Calculations on Cd2SnPbGe2P2As2 [P1, No. 1] ((100) in-plane biaxial strain of -1.6%) with r2SCAN yield a density of states within about 0.2 eV of the Fermi level of 0.057 states/eV per atom, an energy relative to the unstrained cell of 4.080 meV/atom and a mean in-plane stress, positive in tension of -1.717 GPa.
Calculations on manganese aluminum (MnAl) [Pm-3m, No. 221] with r2SCAN yield a density of states within about 0.2 eV of the Fermi level of 0.513 states/eV per atom, a mean Fermi velocity of 5.590 10⁵ m/s, a spin polarisation near the Fermi level of -38.59 % and a largest spin moment on one atom of 3.327 μB. Experimentally, MnAl (τ, P4/mmm) has an ordered moment of 1.94 μB (for Mn).
Calculations on Ti2GaAl [Fm-3m, No. 225] (at the lattice parameters of Sc2GaAl) with PBEsol yield a density of states within about 0.2 eV of the Fermi level of 1.443 states/eV per atom, a mean Fermi velocity of 2.365 10⁵ m/s, a spin polarisation near the Fermi level of 10.15 % and a largest spin moment on one atom of 0.378 μB.
With r2SCAN, we obtain for CaIrZn [Imma, No. 74] a density of states within about 0.2 eV of the Fermi level of 0.649 states/eV per atom, a Drude plasma energy (mean over directions) of 3.754 eV and a resistivity times mean free path, ρλ (mean over directions) of 15.54 10⁻¹⁶ Ω m².
With r2SCAN, we obtain for C11b Ti2Pd ((100) in-plane biaxial strain of -1.5%) a density of states within about 0.2 eV of the Fermi level of 0.575 states/eV per atom, a mean Fermi velocity of 4.460 10⁵ m/s, an energy relative to the unstrained cell of 5.355 meV/atom and a mean in-plane stress, positive in tension of -3.655 GPa.
Calculations on ZrTiCSe [P-6m2, No. 187] with HSE06 yield a density of states within about 0.2 eV of the Fermi level of 0.203 states/eV per atom.
With LDA, we obtain for ScCu2NiB [P4/mmm, No. 123] a density of states within about 0.2 eV of the Fermi level of 0.511 states/eV per atom.
Calculations on W2IrNiCu2Al2 [P-4m2, No. 115] with HSE06 yield a density of states within about 0.2 eV of the Fermi level of 0.550 states/eV per atom.
Calculations on GaAl3N2Bi2 [Cmm2, No. 35] (at the lattice parameters of GaAl3N2Sb2) with r2SCAN+D3(BJ)+SOC yield a density of states within about 0.2 eV of the Fermi level of 0.221 states/eV per atom.
With LAK, we obtain for Zr2CuAs4 [P-4m2] a density of states within about 0.2 eV of the Fermi level of 0.204 states/eV per atom.
With r2SCAN, we obtain for MnPd2Ga [Fm-3m, No. 225] a density of states within about 0.2 eV of the Fermi level of 0.425 states/eV per atom, a mean Fermi velocity of 7.754 10⁵ m/s, a spin polarisation near the Fermi level of -17.93 % and a largest spin moment on one atom of 4.186 μB.
With HSE12s, we obtain for YCr2GeSi [I4mm, No. 107] (remark: not the ground state) a density of states within about 0.2 eV of the Fermi level of 0.324 states/eV per atom, a spin polarisation near the Fermi level of 18.65 % and a largest spin moment on one atom of 3.619 μB.
Calculations on VRh2Ag [Ama2, No. 40] with r2SCAN+D3(BJ)-ATM+SOC yield a density of states within about 0.2 eV of the Fermi level of 0.589 states/eV per atom.
Calculations on zinc-blende SnGe (biaxially strained by -2.25% in the (110) plane, cell otherwise fixed) with r2SCAN yield a density of states within about 0.2 eV of the Fermi level of 0.011 states/eV per atom, an energy relative to the unstrained cell of 13.80 meV/atom and a mean in-plane stress, positive in tension of -3.425 GPa.
Calculations on Zr3TaC2N2 [R-3m, No. 166] ((0001) in-plane biaxial strain of +3%) with SCAN+rVV10 yield a density of states within about 0.2 eV of the Fermi level of 0.297 states/eV per atom, an energy relative to the unstrained cell of 33.39 meV/atom and a mean in-plane stress, positive in tension of 14.73 GPa.
With r2SCAN+D3(BJ), we obtain for Ga5N2As3 [R3m, No. 160] (at the lattice parameters of Ga5N2P3) a density of states within about 0.2 eV of the Fermi level of 0.052 states/eV per atom.
Calculations on MgHfAuZn [F-43m, No. 216] with MS2 yield a density of states within about 0.2 eV of the Fermi level of 0.360 states/eV per atom and a mean Fermi velocity of 6.807 10⁵ m/s.
With optB88-vdW, we obtain for Lu2GaTe [R-3m, No. 166] a density of states within about 0.2 eV of the Fermi level of 0.374 states/eV per atom and a mean Fermi velocity of 5.664 10⁵ m/s.
Calculations on Sn5Ge2Si3 [R3m, No. 160] with PBEsol yield a density of states within about 0.2 eV of the Fermi level of 0.187 states/eV per atom.
Calculations on TiCo3Al2 [P4/mmm, No. 123] with WC yield a density of states within about 0.2 eV of the Fermi level of 0.597 states/eV per atom, a spin polarisation near the Fermi level of 18.82 % and a largest spin moment on one atom of 0.377 μB.
With r2SCAN+SOC, we obtain for In4AlN2As3 [R3m, No. 160] (at the lattice parameters of Ga4AlN2As3) a density of states within about 0.2 eV of the Fermi level of 0.092 states/eV per atom.
With WC, we obtain for In4NPAs2 [P3m1] a density of states within about 0.2 eV of the Fermi level of 0.102 states/eV per atom.
With r2SCAN, we obtain for MgCdPd3Si [R3m, No. 160] (-0.8% axial strain in the [1-100] direction) a density of states within about 0.2 eV of the Fermi level of 0.195 states/eV per atom, an energy relative to the unstrained cell of 0.506 meV/atom and a uniaxial stress, positive in tension of -1.243 GPa.
Calculations on In6LuScO2 [Fm-3m] with PBEsol yield a density of states within about 0.2 eV of the Fermi level of 0.782 states/eV per atom.